Crystal & Space group & Method & Plasma frequency [eV] & v$_{F}$,rms [×10⁵ m/s] & ρ·λ [×10⁻¹⁶ Ω m²] & ω$_{p}$,min [eV] & Maximum plasma energy ħω_p [eV] & ρλ along the most favorable axis [×10⁻¹⁶ Ω m²] \\
\hline
Ca$_{4}$Mg$_{3}$ & #191 & r2SCAN meta-GGA & 4.64 & 5.65 & 13.7 & 4.52 & 4.70 & 13.3 \\